When an isolated Cu adatom on W(110) is calculated with transition-state theory on r2SCAN+rVV10 (remark: this method missed its lab check on barriers), the k_hop per path along the easiest direction (T = 25 °C) is 2.7e+06 s⁻¹, the k_hop per path along the easiest direction (T = 100 °C) is 3.4e+07 s⁻¹, the k_hop per path along the easiest direction (T = 250 °C) is 6.1e+08 s⁻¹ and the k_hop per path along the easiest direction (T = 400 °C) is 3e+09 s⁻¹. We ran r2SCAN+rVV10//rev-vdW-DF2 on CCCC_ad → 2 C2_ad on Ru(0001) (remark: not checked against measurements) and found that its energy of reaction with all species adsorbed separately is -0.38 eV. When the gas-phase dissociative ionization e⁻ + Si(O)H(OH) → SiO(OH)⁺ + H + 2 e⁻ is calculated with ωB97M-V//ωB97X-D3(BJ) (remark: not checked against measurements), the thermochemical onset at 0 K is 12.85 eV. When Ru at the coincidence interface of Cu(111) with Al-terminated α-Al2O3(0001) (substituting for Cu 3.6 Å from the interface plane, one solute atom per 0.72 nm², matched at 13:4 surface cells, rotated by 13.9°, Al2O3 strained by -4.2% and -4.2%) is calculated with r2SCAN (remark: not checked against measurements; an idealized interface, with no sites tried inside the Al2O3; the cell's two interfaces act on each other across the thin layer), the impurity segregation energy with respect to the substitutional position in bulk Cu (negative = attractive) is -0.05 eV. We ran ωB97M-V//r2SCAN+rVV10 on AlMe2Cl adsorbed on InP(100)-(2×2), ending in P dimers with one H each (molecular adsorption, coverage 0.72 nm⁻²) (remark: not checked against measurements; counts from the monomer, though the vapour can be largely dimers; at best metastable, as a reacted form is lower in r2SCAN+rVV10) and found that its ΔE_ads (negative means binding) is -1.44 eV. We ran rev-vdW-DF2 on cleavage of fluorine from surface-bound SiClF₂, with SiClF and F both staying adsorbed, on TaSi₂(101̄2) terminated by silicon and found that its Si-F bond length in the transition state (breaking bond) is 2.13 Å, its absolute value of the transition-state imaginary frequency, frozen slab is 57 cm-1, its total net Bader charge of the adsorbed species in the TS geometry is -0.82 e and its ZPE correction to the forward barrier is -0.03 eV. We ran RPBE ΔSCF on r2SCAN+rVV10 geometries on a C atom (bonded to H, 2 C and Ru; one of 3 alike) of intact adsorbed (2,4-dimethylpentadienyl)(ethylcyclopentadienyl)ruthenium on bare Mo(110) (coverage 0.89 per nm²) (remark: its lab check passed, but had no case like this; partly dissociated, with a bond stretched by over 18%) and found that its BE(C 1s) relative to the Fermi edge with single-line experimental calibration is 284.23 eV. We ran B2GP-PLYP-D3(BJ)//ωB97X-D3(BJ) on the gas-phase dissociation CuEt → Cu + C2H5 (remark: not checked against measurements) and found that its BDE at 0 K is 2.19 eV. When a Pt atom occupying a Ga lattice site in zinc-blende GaAs (space group F4̄3m, No. 216) is calculated with HSE06, the nearest-neighbor Pt-As distance (charge state -2) is 2.40 Å and the off-centre displacement of the Pt atom at charge -2 is 0.08 Å. We ran HSE06 on the N–H complex (N_O–Hᵢ) in wurtzite ZnO (lowest formation energy configuration for each q) (remark: not checked against measurements) and found that its P_min (q = +1, EF at VBM), lowest principal value of the elastic dipole tensor Pij (P > 0 for expansion) is 7.1 eV, its middle eigenvalue of the elastic dipole tensor, charge state +1, EF at the valence band maximum (positive for lattice expansion) is 8.2 eV and its elastic dipole tensor, max. principal value (q = +1, EF at VBM, > 0 for expansion) is 9.7 eV. When a Zn atom (bonded to 3 O and 2 H; to 4 O without the defect; 1.83 Å from the defect) at an O vacancy holding two H (charge 0; as two H on metals; the missing O was bonded to 2 Ga and 1 Zn; nearest metals Zn at 1.8 Å, Ga at 2.0 Å, Ga at 2.2 Å, In at 3.6 Å and Zn at 3.7 Å) in amorphous InGaZnO4 (cooled at 270 K/ps) is calculated with r2SCAN (remark: not checked against measurements; a learned potential made the glass; includes a lasting rearrangement of the glass; with the core hole its sign may differ), the Zn 1s binding energy shift in the initial-state approximation, relative to the Zn mean in the pristine film is 1.11 eV and the initial-state zinc 1s core-electron binding energy minus that of the same atom without the defect is 0.73 eV. We ran rev-vdW-DF2 on AlMe2Cl adsorbed on bare TiN(111), ending in Ti (molecular adsorption, coverage 1.08 nm⁻²) (remark: the same calculation in r2SCAN+rVV10 missed its lab check; the program warned about an electronic state; may include a change of the slab's magnetic state; at best metastable, as a reacted form is lower in r2SCAN+rVV10) and found that its binding energy relative to ½ (Me2AlCl)2 in the gas phase (negative = more stable than the free molecule) is -2.22 eV.